DFT (r2SCAN) run on Ge5SiC2 [R3m, #160] finished: lattice constant a = 3.605 Å, lattice constant c = 35.82 Å, density = 5.131 g/cm³, mean distance to the nearest neighbour = 2.124 Å
HSEsol run on Ga3Fe2 [P-3m1, #164] finished: volume = 14.8 Å³/atom